1. HCO on Ir(111) with 2.5 Me-amd nm⁻² preadsorbed, 1.61 nm² cell, Me-amd: N,N'-dimethylacetamidinate: rev-vdW-DF2 minimum adsorbate–surface C–Ir distance 1.94 angstrom, minimum adsorbate–surface O–Ir distance 2.22 angstrom, carbon–hydrogen bond length in the adsorbate 1.12 angstrom, carbon–oxygen bond length in the adsorbate 1.27 angstrom